Computed values

When Ti2RhPtCuAgAl2 (I-4, #82) is calculated with HISS+SOC (remark: doubtful: it includes the strain energy of another functional's geometry), the energy of mixing ΔE_mix (reference states: Ti2RhPtCu2Al2 and Ti2RhPtAg2Al2, both in space group P-4m2) is 0.788 meV atom⁻¹.